crystal & case & functional & minimum adsorbate–surface O–Ru distance [Å] \\
\hline
additional O adatom on Ru(0001) already carrying 9.8 O atoms/nm² & slab area 1.02 × 10⁻¹⁴ cm² per cell & rev-vdW-DF2 & 2.02 \\